{"compound": "Zr2PdS4", "space_group": "I41/amd", "system": "neutral S vacancy, 28-atom cell", "method": "DFT-HSE06", "computed largest spacing between adjacent energy levels near the Fermi level [eV]": 0.419, "computed energy of the lowest unoccupied state relative to the highest occupied state [eV]": 0.000}
{"compound": "intermetallic Co2PdNi4", "space_group": "R-3m", "method": "DFT (LDA)", "remark": "doubtful: it includes the strain energy of another functional's geometry", "ΔH_f [eV per atom]": 0.10}
{"compound": "yttrium lead nitride (Y7PbN8)", "space_group": "P4/mmm", "system": "far pair", "method": "PET-OMat-S (machine-learned potential)", "defect–defect interaction energy (negative if attractive) [eV]": -0.297}
{"compound": "Ge2Sb4S3Te5", "space_group": "Cm", "system": "neutral tellurium vacancy (V_Te) (site 4 of 5), 42-atom cell", "method": "DFT-HSE06", "computed energy of the lowest unoccupied state relative to the highest occupied state [eV]": 0.082}
{"compound": "calcium iron nickel silicide (CaFeNiSi2)", "space_group": "I-4m2", "system": "(100) surface, 11.6 Å film", "method": "DFT-PBEsol", "net magnetic moment μ [μ_B/atom]": 0.09}
{"compound": "zirconium ruthenium silicide (Zr2Ru12Si7)", "space_group": "P-6", "system": "hafnium replacing zirconium (Hf_Zr) (18-fold site), 1 in 4", "method": "SevenNet-l3i5 (machine-learned potential)", "energy of substitution [eV]": 0.16}
{"compound": "AlGa4BN4Sb2", "space_group": "Cm", "method": "DFT-PBEsol", "ΔH_f [eV per atom]": -0.11}
{"compound": "Mo2Ru5", "space_group": "R-3m", "system": "(10-11) surface, 9.3 Å film", "method": "DFT-PBEsol", "WF [eV]": 4.59}